Computed values

interstitial hydrogen close to the interface between pseudomorphic In<sub>0.5</sub>Ga<sub>0.5</sub>P and GaAs(001), 5.3 Å into In<sub>0.5</sub>Ga<sub>0.5</sub>P from interface 1, charge +1 configuration bonded to 1 P, charge -1 configuration bonded to 1 Ga by hybrid DFT (HSE06) (remark: one site in one model; its depth differs with its charge; this method missed its lab check) => +1/-1 CTL relative to the GaAs VBM 0.87 eV, trap level (+1/-1) below E<sub>C</sub> of GaAs 0.38 eV, +1/-1 CTL relative to the In<sub>0.5</sub>Ga<sub>0.5</sub>P VBM 1.22 eV, trap level (+1/-1) below E<sub>C</sub> of In<sub>0.5</sub>Ga<sub>0.5</sub>P 0.54 eV
carbon (Fd-3m), Ni<sub>C</sub>, charge -1, spin 3/2, about Td symmetry, nucleus: C with 4 C at 1.50 to 1.55 Å, 2.56 Å from the atom with the most spin, mean of 12 alike by r2SCAN on HSE06 geometries (remark: in a test radical the isotropic part was over 25% off the all-electron value) => ¹³C Fermi contact term a -1.46 MHz, ¹³C anisotropic hyperfine parameter b (A∥ = a + 2b) 0.85 MHz
bare Rh(111), ordered monolayer of the carboxylic acid C11H5F17O2 (R-COOH → RCOO* + ½ H2, R = 1H,1H,2H,2H-perfluorodecyl), 3.22 molecules per nm², 2 per cell by BEEF-vdW on rev-vdW-DF2 geometries (remark: not checked against measurements) => reaction energy per molecule relative to the uncoated surface and gas-phase molecules (negative = favorable) -1.39 eV, work function of the unfunctionalized surface 5.36 eV
non-crystalline Y<sub>2</sub>Si<sub>2</sub>O<sub>7</sub>, one H2 molecule, at one cell's bottleneck, in a ring of 3 Y, 2 Si and 5 O atoms, centred 1.8 Å from the nearest atom of the undisturbed glass, closest contact H to O 1.93 Å by rev-vdW-DF2 on r2SCAN+rVV10 geometries (remark: not checked against measurements; a learned potential made the glass; bonds of the glass change) => activation energy for permeation, from the gas phase to the top of the easiest path through the glass 1.52 eV, diffusion barrier (highest point on the lowest-barrier path through the glass, relative to the lowest-energy site) 1.57 eV
interstitial Al in borosilicate glass at 4 B : 15 Si, q = +1, mean over supercells by r2SCAN+rVV10 on r2SCAN geometries (remark: not checked against measurements; the glass is a bond-switching model) => migration energy barrier to a distance of 10 Å, referenced to the lowest site 2.37 eV
SiH<sub>3</sub>CH<sub>3</sub> adsorbed on the N(CH<sub>3</sub>)<sub>2</sub>-precovered Si-terminated TaSi<sub>2</sub>(10-12) surface (3.9 N(CH<sub>3</sub>)<sub>2</sub>/nm²), surface cell area 1.53 nm² by rev-vdW-DF2 (remark: an adsorbed state may be short-lived) => internal C-H bond length of the adsorbate 1.10 Å, internal C-Si bond length of the adsorbate 1.88 Å, longest Si–H bond in the adsorbed species 1.50 Å
InMe3 adsorbed on bare Si(111), with adatoms and rest atoms (2×2), intact molecule, surface coverage 0.65 nm^-2 by ωB97M-V//r2SCAN+rVV10 (remark: the same calculation in r2SCAN+rVV10 missed its lab check; at best metastable, as a reacted form is lower in r2SCAN+rVV10) => ΔE<sub>ads</sub> (negative means binding) -1.16 eV
Hf segregated to the coincidence interface between Mo(110) and body-centered cubic Ta(110), solute coverage 1 atom per 0.63 nm², 9:8 coincidence cell, 19.5° rotation, Ta strained 1.1% and 1.1% by DFT (PBEsol) (remark: not checked against measurements; an idealized interface, with no sites tried inside the Ta; an atom of the conductor has entered the other material) => lowest segregation energy, referenced to a substitutional site in bulk Mo (negative values favour segregation) 0.13 eV
amorphous phase of In-Ga-Zn-O with 2:1:2 cation stoichiometry, O atom (bonded to 2 In and 1 Zn; 3.64 Å from the defect) at an O vacancy holding one H (charge +1; as H on metal; the missing O was bonded to 2 In and 1 Ga; nearest metals In at 2.0 Å, Ga at 2.0 Å, In at 2.1 Å, Ga at 3.2 Å and Zn at 3.6 Å) by HSE06 on r2SCAN geometries (remark: such values missed their lab check; a learned potential made the glass; includes a lasting rearrangement of the glass) => ¹⁷O QCC (C_Q) 2.42 MHz
Sb-substituted anatase TiO<sub>2</sub> (I41/amd) ([Sb] = 1.8×10²¹ cm⁻³, 6.25% of Ti sites), periodically doped with neutral impurities, r2SCAN cell parameters from before doping by DFT (r2SCAN) (remark: not checked against measurements) => ⟨Δa/a⟩ expected on full cell relaxation 0.346 %, c-axis lattice strain upon cell relaxation -0.022 %, lattice strain perpendicular to the c axis upon cell relaxation 0.530 %, linear lattice dilation per unit dopant density 1.89 Å^3, computed E<sub>g</sub>(strained) − E<sub>g</sub>(unstrained) for the dopant-induced lattice strain alone -0.035 eV
Fe2 supported on trimethylsilylated α-cristobalite SiO<sub>2</sub>(101) with OSiMe3 and OH surface densities of 2.4 and 2.4 nm⁻², respectively, before reaction with the surface by HSE06+D3(BJ)//r2SCAN+rVV10 (remark: the same calculation in r2SCAN+rVV10 missed its lab check; may include a change of the surface itself; an atom lies within the surface; rests on an intact structure that is metastable against reacting with the surface; the flat form isn't level) => energy of the heaped or upright form relative to the flat-lying form 0.07 eV
rutile TiO2 with 1 V for Ti and 1 N for O in 16 formula units, lowest arrangement found, stress-free, space group Cm by HSE06 on r2SCAN+rVV10 geometries (remark: not checked against measurements) => computed VBM–CBM gap 3.18 eV
cubic La2O3 (Ia-3), Nb on La's site, on the 24d site with 6 O neighbours at a mean 2.45 Å by hybrid DFT (HSE06) => q<sub>max</sub> (stable charge states) 2 e
fluorinated m-HfO<sub>2</sub>(-111) at a coverage of 18.3 F atoms nm⁻², C atom (bonded to O and 2 C) of intact adsorbed acetone, adsorbate coverage of 0.76 per nm² by r2SCAN on r2SCAN+rVV10 geometries (remark: the surface is metastable, as it has a lower form; a bond of the surface opens) => Bader charge on C in the ground state 0.89 e
bare TiN(100) surface, surface Ti atom (bonded to 5 N, and to Cl of the adsorbate; level with the adsorbate-free surface's top heavy atom; one of 2 alike) beside intact adsorbed SOCl2, adsorbate coverage of 0.86 per nm² by PBEsol ΔSCF on r2SCAN+rVV10 geometries (remark: its lab check passed, but had no case like this; partly dissociated, with a bond stretched by over 18%; at best metastable, as a reacted form is lower) => ΔBE(Ti 2p3/2) vs. the substrate peak 0.23 eV
amorphous In-Zn-O with In:Zn = 2:1, O atom (bonded to 3 In; 3.90 Å from the defect) at an O vacancy holding two H (charge 0; as two H on metals; the missing O was bonded to 3 In and 1 Zn; nearest metals In at 2.0 Å, In at 2.1 Å, In at 2.4 Å, Zn at 2.7 Å and In at 3.3 Å) by DFT (r2SCAN) (remark: such values missed their lab check; a learned potential made the glass) => ¹⁷O QCC (C_Q) 3.75 MHz, electric field gradient asymmetry parameter 0.49
rocksalt MgO with 1 Zr_Mg and 2 Li_Mg per 16 f.u., T = 0 K, single domain, strain fixed at the zero-stress geometry, most favorable configuration found, SG Cm, pseudocubic a ≤ b ≤ c by r2SCAN+rVV10 with PBEsol's Born charges and ε∞ (remark: not checked against measurements; r2SCAN+rVV10 misses the rise in permittivity seen in real (Be,Mg)O films) => b-axis relative permittivity between −1 and +1 MV/cm 11.9, field-induced polarization along b at 1 MV/cm 0.97 μC cm⁻², energy storage density at 1 MV/cm along b 0.48 J/cm³
zircon-type hafnium(IV) silicate, B<sub>Si</sub>-Ti<sub>Hf</sub> pair, charge -1, C2v symmetry, local vibrational mode: the 2nd highest of 4, in a phonon gap by HSE06 at r2SCAN's lattice (remark: its lab check passed, but had no case like this) => vibrational frequency in the harmonic approximation 833 cm-1
adsorbate-free Cu (110) facet, surface Cu atom (bonded to H and 7 Cu; level with the adsorbate-free surface's top heavy atom; one of 2 alike) beside the adsorbed product of the step N2H4 → NHNH2* + H* (N2H4 dissociates at a bond to H), adsorbate coverage of 0.93 per nm² by r2SCAN+rVV10 (remark: the product may have lower forms) => d_Cu-H 1.69 Å, smallest bonded Cu–Cu distance 2.45 Å, d<sub>max</sub>(Cu–Cu) 2.52 Å
gaseous PtH(GeH3)Cl2(CO) by ωB97X-D3(BJ) (remark: a species has a lower, rearranged form) => μ 5.98 D
the gas-phase ion-pair formation e⁻ + Mo(C2Me2)(CO)5 → Mo(C2Me2)(CO)4⁻ + CO⁺ + e⁻, C2Me2: 2-butyne by ωB97M-V//ωB97X-D3(BJ) (remark: not checked against measurements) => thermodynamic threshold energy at 0 K 14.34 eV
SiHCl<sub>3</sub>* ⟶ SiHCl<sub>2</sub>* + Cl* on the Si-terminated ZrSi<sub>2</sub>(021) surface (c < a < b) by harmonic transition-state theory on RPBE//rev-vdW-DF2 (remark: the saddle is mainly another motion than the bond's breaking; the reactant is unbound in this method, so this means little) => log10(k<sub>f</sub>/s⁻¹) at 200 °C 6.4, log10(k<sub>f</sub>/s⁻¹) at 300 °C 7.4, log10(k<sub>f</sub>/s⁻¹) at 400 °C 8.1
gas-phase reaction TaCl5(NH3) → TaCl5 + NH3 by a collision-limit estimate on ωB97M(2)//PBE0-D3(BJ) (remark: not checked against measurements) => log10 of the upper limit to the high-pressure-limit rate constant (s⁻¹) at 200 °C 4.3, log10 of the upper limit to the high-pressure-limit rate constant (s⁻¹) at 300 °C 6.5, log10 of the upper limit to the high-pressure-limit rate constant (s⁻¹) at 400 °C 8.1
(10-10) surface of ruthenium carrying 1.1 O per nm² on the terrace, etch step *Ru + *O → RuO(g) (the Ru is an adatom, and takes O from the terrace), 0.92 nm² surface cell by rev-vdW-DF2//r2SCAN+rVV10 (remark: not checked against measurements; its electronic state is in doubt; r2SCAN+rVV10's magnetism here may be an artefact; the open-shell product is less sure) => overall barrier including desorption (largest rise from any state to a later one) 6.51 eV